Calculations on MnAu₂ (space group I4/mmm) with PBEsol yield a mean atomic volume of 16.0 Å³ per atom.

With r2SCAN, we obtain for Au₂ZnSnS₄ (space group I4̄2m) a lowest zone-centre optic mode frequency (negative when imaginary) of -50.76 cm-1.

With PET-OMat-S (machine-learned potential), we obtain for BeCd₄SSe₄ (space group R3m) a lowest zone-centre optic mode frequency (negative when imaginary) of 26.94 cm-1.

With PBEsol, we obtain for CsPbGaCl₆ (space group P312) a mean atomic volume of 34.3 Å³ per atom.